Simulation summary

When the (1 0 1) facet of Au2Sn in I4/mmm, no. 139 (17.0 Å film) is calculated with DFT-LDA (remark: doubtful: it includes the strain energy of another functional's geometry), the surface energy is 0.84 J/m2.